r²SCAN+rVV10 predicts that sulvanite-type Cu3TaTe4 has a volume of 25.7 Å³ per atom.

DFT (r2SCAN) predicts that Ba5Sc2Nb14O23F2 (space group I4/mmm, tetragonal) has a volume of 13.7 Å³ per atom.

DFT (r2SCAN) gives Zr7Co4As8(311) surface (space group F-43m, cubic) (without spin polarization) (remark: may be polar) a surface energy of 1.61 J/m².

r²SCAN+rVV10 gives Zn2InSbN4 (space group Pmn21, orthorhombic) a formation energy of -0.08 eV per atom.

DFT (r2SCAN) gives Ti5Hg4 (space group I4/mmm) (remark: with spin-orbit coupling) an energy above competing phases of 63 meV/atom.

DFT (r2SCAN) gives TlSrPb2SnV3O12 (space group P-1, triclinic) a net magnetic moment of 0.00 μB per atom.

DFT (PBEsol) predicts that the (01-18) surface of Ti3C (space group R-3m) has a surface energy of 2.27 J/m².

DFT (r2SCAN) gives CoGaO3 (space group C2/m, monoclinic) a shear modulus of 89 GPa and a Young's modulus of 232 GPa.